We ran DFT-r2SCAN on Cu2Ag2PCl (space group P4mm) (remark: doubtful: it relaxed to a cell whose proportions differ from the given one's by over 8%) and found that its electronic density of states near the Fermi level (within about 0.2 eV) is 0.129 states/eV per atom.
We ran PBE+D3(BJ) on gold dioxide (AuO2) (space group Cmcm) (biaxially strained by +1.5% in the (001) plane) and found that its electronic density of states near the Fermi level (within about 0.2 eV) is 0.777 states/eV per atom, its strain-induced change in total energy is 3.149 meV atom⁻¹ and its average in-plane stress (tensile positive) is 2.743 GPa.
When AlRuBi2O6 (space group P4/mmm) is calculated with revPBE, the electronic density of states near the Fermi level (within about 0.2 eV) is 0.307 states/eV per atom, the degree of spin polarisation around EF is -26.18 % and the highest spin moment of any atom is 0.821 Bohr magnetons.
We ran SCAN on C49 titanium disilicide and found that its electronic density of states near the Fermi level (within about 0.2 eV) is 0.254 states/eV per atom.
We ran DFT-PBE on C15 Pd2Ca (space group Fd-3m) and found that its electronic density of states near the Fermi level (within about 0.2 eV) is 0.573 states/eV per atom, its shear modulus (VRH average) is 37.53 GPa, its Hill-averaged Young's modulus is 99.31 GPa, its second-order elastic constant C11 is 130.9 GPa, its second-order elastic constant C12 is 74.90 GPa and its second-order elastic constant C44 is 45.68 GPa.
We ran DFT-r2SCAN on CrMo2TiB4 (space group Amm2) and found that its electronic density of states near the Fermi level (within about 0.2 eV) is 0.410 states/eV per atom, its degree of spin polarisation around EF is 45.74 % and its highest spin moment of any atom is 2.001 Bohr magnetons.
When ordered InTe0.5S0.5 (space group R-3m) is calculated with WC, the electronic density of states near the Fermi level (within about 0.2 eV) is 0.514 states/eV per atom and the mean Fermi speed is 6.851 10⁵ m/s.
We ran DFT-PBE on CdZr2 (space group I4/mmm) (cell parameters taken from Zr2Ag) and found that its electronic density of states near the Fermi level (within about 0.2 eV) is 1.147 states/eV per atom and its mean Fermi speed is 3.147 10⁵ m/s.